Calculated properties

* the reaction HCOO* → CO2* + H* on Rh(100): rev-vdW-DF2 (remark: this method missed its lab check) reaction barrier measured from the adsorbed reactant 0.59 eV
* amorphous In-Ga oxide (In:Ga = 1:2), O atom (bonded to 1 In and 2 Ga at 1.87 to 2.11 Å), defect-free, quenched sample 7: HSE06 on r²SCAN geometries (remark: such values missed their lab check; a learned potential made the glass) electric quadrupole coupling constant C_Q of the O-17 nucleus 5.43 MHz
* HfN (hafnium nitride) (Fm-3m), V_N–I complex: PBEsol on rescaled r²SCAN geometries (remark: not checked against measurements; the lowest interstitial has a host atom off its site, which may take a high barrier to reach; the small cell strains the interstitial, raising its energy; the small cell strains the trapped impurity, raising its energy) log₁₀(N_vac/N_host) for a trapped I fraction of 0.5 at T = 100 °C -82.3, log₁₀(N_vac/N_host) for a trapped I fraction of 0.5 at T = 400 °C -45.1, log₁₀(N_vac/N_host) for a trapped I fraction of 0.5 at T = 800 °C -27.9
* monoclinic zirconia, interstitial carbon atom, net spin 0 μB at charge 0 and 1 μB at charge -1, in a metastable form at charge 0: HISS (remark: one charge is never the lowest (negative U); a lower electronic state was found; the host also self-traps holes; from an extrapolated curve; such barriers missed their lab check, and real ones can be far lower) hole capture barrier Eb (classical, CCD, initial charge state q = -1) 1.56 eV
* H-substituted ZnO (P63mc, O-site dopant fraction 1.39%, dopant density 5.9×10²⁰ cm⁻³), periodic array of neutral dopants, at the undoped r2SCAN lattice, no spin-orbit coupling: TASK on r²SCAN geometries (remark: not checked against measurements) no. of mobile electrons per dopant atom 1
* initially clean Mo(100) with 15.2 S atoms added per nm², recoil ejection of S from the surface, kick along the outward normal to the S atom, which has 3 S-Mo bonds to the surface and is outermost, 0.79 nm² cell at 0 K, one trajectory after a recoil of 6.365 eV: r²SCAN molecular dynamics maximum attractive force on the departing S atom 4.19 eV/Å, S rise at F_max 0.70 Å, ejection angle from the surface normal as the S clears the surface 29 deg, lateral kinetic energy of the S atom as it clears the surface 0.10 eV, instantaneous kinetic energy of the substrate atoms as the S breaks clear 0.16 eV, max. displacement in the slab as the S gets clear 0.16 Å
* gaseous CoCp(CO)(OH2), name: aqua(carbonyl)(cyclopentadienyl)cobalt: B2GP-PLYP-D3(BJ)//ωB97X-D3(BJ) (remark: not checked against measurements; a ground state's spin is unsure; spin-contaminated) VIE 6.68 eV, AIE 6.01 eV, AEA (anion consists of loosely bound fragments) 1.10 eV
* gaseous InMe2(tBu), name: (tert-butyl)dimethylindium: G0W0@ωB97X-D3(BJ)//ωB97X-D3(BJ) binding energy of the occupied level numbered 1 from the HOMO, degenerate sets counted once 8.2 eV
* reaction Co(iPr-amd)2* → Co(iPr-amd)* + iPr-amd* on Si-terminated CoSi2(111), iPr-amd: N,N'-diisopropylacetamidinate: RPBE//rev-vdW-DF2 (remark: may be bound too weakly, as this method favours another spin) TS energy vs. gas-phase reactant 1.10 eV
* Cu (copper) (Fm-3m), randomly distributed Pd_Cu substitutional defects, 25.0 per 100 lattice sites: GGA-PBEsol minimum interatomic distance r_min for Pd-Pd pairs 2.59 Å, minimum Pd–Cu nearest-neighbor distance 2.50 Å, minimum interatomic distance r_min for Cu-Cu pairs 2.45 Å
* α-alumina (R-3c), pair made of aluminum-site lanthanum and an oxygen-site vacancy, net spin 1 μB at charge -1 and 0 μB at charge -2: r²SCAN (remark: the spin is unsure; a lower electronic state was found; one charge would lose its carrier to a band; such energies were too low in their lab check) Franck-Condon photoionization energy for electron release from charge -2 1.03 eV, classical (Franck-Condon) emission energy for radiative hole capture at charge -2 6.12 eV
* β-gallium oxide (C2/m), pair made of gallium-site calcium and gallium-site zinc, charge -1, spin 1/2, on the Ga site with 4 O at a mean 1.84 Å and the Ga site with 6 O at a mean 2.00 Å, about C1 symmetry, nucleus: Ga with 4 O at 1.83 to 1.87 Å, 3.38 Å from the atom with the most spin: DD-PBE0 on HSE06 geometries ⁶⁹Ga quadrupolar coupling constant CQ -18.1 MHz, spin-up minus spin-down electron count in the atom's Voronoi cell -0.002 electrons
* the reaction Co(Me-amd)* + O* → Co* + CH3NC(CH3)(O)NCH3* on Co(0001), Me-amd: N,N'-dimethylacetamidinate: RPBE//rev-vdW-DF2 activation energy relative to the separately adsorbed reactants 2.01 eV
* amorphous phase of In-Ga-Zn-O with 4:1:1 cation stoichiometry, O atom (bonded to 4 In; 3.16 Å from the defect) at an O vacancy holding one H (charge +1; as H on metal; the missing O was bonded to 3 In; nearest metals In at 2.1 Å, In at 2.2 Å, In at 2.2 Å, In at 3.0 Å and In at 3.5 Å): HSE06 on r²SCAN geometries (remark: such values missed their lab check; a learned potential made the glass) electric quadrupole coupling constant C_Q of the O-17 nucleus 1.56 MHz
* GaN(10-10), with one F on each top Ga and one H on each top N, N atom (in C8H25HfN4; bonded to H, 2 C and Hf; donating an H bond to N) of reacted Hf(NMe2)4 (turned into C8H25HfN4 (with H from the slab, on F)), coverage 1.01 per nm²: PBEsol ΔSCF on r²SCAN+rVV10 geometries (remark: not checked against measurements; other products may be lower) N 1s core-electron binding energy shift (ΔCEBE) relative to N coordinated by 2 C and one Hf in the free TDMAH molecule 2.25 eV
* perovskite (BaZrO₃)_8 cell with 1 H inserted interstitially and Sc occupying 1 of the Zr positions, lowest arrangement found, stress-free, space group Pm, pseudocubic axes a ≤ b ≤ c: LDA (remark: not checked against measurements) cell length a 4.122 Å, b-axis length 4.147 Å, lattice constant c 4.168 Å, formula unit volume Vfu 71.25 Å3, mean metal–anion–metal bridging angle between octahedra 170.6 deg, maximum lattice angle deviation from 90° 0.5 deg